Hf2V3Pt (space group R-3m)
functional: mBEEF
computed energy band gap: 0.0 eV

TaSbV2O10 (space group Amm2)
functional: PBEsol+U
direction-averaged hole mass m_h (harmonic mean): 1.804 m₀

Ga3AlAs4 (space group Amm2)
functional: DFT-HSE06
computed energy band gap: 1.5 eV
experimental value: Ga0.75Al0.25As (alloy, F-43m): band gap = 1.81 eV (film, 300 K, direct, reflectivity)

MgHg4STe4 (space group Imm2)
functional: PBEsol+D3
formation energy from the elements: -0.3 eV per atom

KLi2VSe4 (space group I-42m)
functional: DFT-PBEsol
remark: doubtful
mean clamped-ion dielectric constant: 7.075
directionally averaged long-wavelength refractive index: 2.660

HfZrSn2S8 (space group I-4m2)
functional: DFT-r2SCAN
cell volume per atom: 24 Å³/atom

Ge2PN3 (space group P21)
functional: PET-OMAD-S (machine-learned potential)
remark: doubtful: it relaxed to a cell whose proportions differ from the given one's by over 8%
bulk elastic modulus: 84 GPa

Cu2CdGeSeSTe2 (space group Cm)
functional: MACE-MPA-0 (machine-learned potential)
lowest zone-center optical phonon frequency (negative if imaginary): 46.43 cm^-1

wurtzite-kesterite Ag2ZnSiS4, (010) biaxial strain, ε = +1.5%
functional: DD-r2SCANH+SOC
computed E_g^dir: 3.452 eV
experimental value: unstrained Ag2ZnSiS4 (Pc): optical gap = 3.28 eV

Nb2IrRh (space group P4/mmm)
functional: DFT-PBEsol
formation energy from the elements: -0.5 eV per atom

TiTa2Nb3 (space group P4/mmm)
functional: HISS
cell volume per atom: 18 Å³/atom

ScPtNiGa (space group P-6m2)
functional: PET-OMat-S (machine-learned potential)
lowest zone-center optical phonon frequency (negative if imaginary): 64.96 cm^-1